Simulation summary

At the LDA level, C11b WSi2 (-1% biaxial strain parallel to (001)) shows a DOS within ~0.2 eV of EF of 0.091 states/eV per atom. As measured, Ni3Fe (Cu3Au type (L1_2), Pm-3m) has an ordered moment of 2.97 μB (for Fe, 298 K, neutron diffraction and magnetization). According to PBEsol, Ni3Fe in R-3m has a DOS within ~0.2 eV of EF of 1.202 states/eV per atom, an average vF of 2.692 10⁵ m/s, a spin polarisation of the electronic states near the Fermi level of -65.83 % and a maximum atom-resolved spin moment of 2.444 Bohr magnetons. At the PBEsol level, RhCu3 intermetallic in Cmme shows a DOS within ~0.2 eV of EF of 0.712 states/eV per atom. At the PBEsol level, Na4HgTl3 intermetallic in P-4m2 (remark: doubtful) shows a DOS within ~0.2 eV of EF of 0.230 states/eV per atom. According to revPBE, hafnium vanadium silicide (HfVSi4) in Amm2 has a DOS within ~0.2 eV of EF of 0.610 states/eV per atom. At the PBE level, cesium palladium fluoride (Cs2PdF4) in I4/mmm (in the unit cell of Cs2CuF4) shows a DOS within ~0.2 eV of EF of 0.262 states/eV per atom. According to r2SCAN, vanadium tin platinum selenide (VSnPtSe6) in P3m1 (ε_biax = +2% in the (0001) plane, all other strains zero) has a DOS within ~0.2 eV of EF of 0.379 states/eV per atom, a spin polarisation of the electronic states near the Fermi level of 75.97 % and a maximum atom-resolved spin moment of 1.749 Bohr magnetons. According to SCAN, Li3Ga intermetallic in Fm-3m has a DOS within ~0.2 eV of EF of 0.386 states/eV per atom and an average vF of 8.367 10⁵ m/s. According to PBEsol+D3(BJ), In2BP2As in P3m1 has a DOS within ~0.2 eV of EF of 0.064 states/eV per atom. At the AM05 level, platinum silicide (PtSi) in P213 shows a DOS within ~0.2 eV of EF of 0.219 states/eV per atom. At the WC level, CoNiSi2As2 in R3m (+3.6% shear strain between [1-100] and [11-20]) shows a DOS within ~0.2 eV of EF of 0.451 states/eV per atom. At the RPBE level, Li2Co3Ni3C2 in P-4m2 (on the lattice of Mg2Co3Ni3C2) shows a DOS within ~0.2 eV of EF of 0.792 states/eV per atom, a spin polarisation of the electronic states near the Fermi level of -40.92 % and a maximum atom-resolved spin moment of 0.632 Bohr magnetons.